According to r2SCAN+rVV10, the reaction O-BCl2* + NH3 → O-BCl(NH2)* + HCl (co-reactant's ligand exchange; following O-H* + BCl3 → O-BCl2* + HCl; the grafted B is bonded to one O of the surface) on SiO2(101) surface (α-cristobalite) bearing 4.9 OH/nm² as single silanols (in-plane supercell area 1.63 nm²) (remark: this method missed its lab check on barriers; other bonds change too) has an overall barrier height, largest energy difference between any state and a later, higher one, counting desorption of 1.21 eV.